Computed values

formula	system	theory	remark	result
Cu(100), with half a layer of Cl in fourfold hollows (c(2×2))	reaction Cl* + BuSH → SBu* + HCl (BuSH = butanethiol), 1.01 nm² periodic slab, gas held at 10 Pa	transition-state theory on optB88-vdW//r2SCAN+rVV10	r2SCAN+rVV10 missed its lab check on sticking probabilities	Arrhenius activation energy of the reaction from the adsorbed state (250 °C) 1.13 eV; log10 of the rate constant of the reaction from the adsorbed state in s⁻¹ (250 °C) 0.1; log10 of the reverse rate constant in s⁻¹ (250 °C) 2.6; log10 of the reaction probability per collision (250 °C) -12.2
surface reaction CHCHC_ads → CHC_ads + CH_ads on TaSi2(10-12), Si termination	-	rev-vdW-DF2	this method missed its lab check; the surface itself rearranges; a much lower path may exist	activation barrier from the adsorbed reactant 1.85 eV